Computed values

crystal, space group, system, functional, remark, result
gas-phase dissociative ionization e⁻ + SeMe(NEt2) → SeMe⁺ + NEt2 + 2 e⁻, -, -, r²SCAN-D4//ωB97X-D3(BJ), not checked against measurements, thermochemical threshold energy at 0 K 10.59 eV
O4SiZr, I4_1/amd, chlorine interstitial, HSE06, a lower state may be missing; the carriers may be the host's own; a charge may not be stable; a further charge may be stable; this method missed its lab check, lowest stable charge -2 e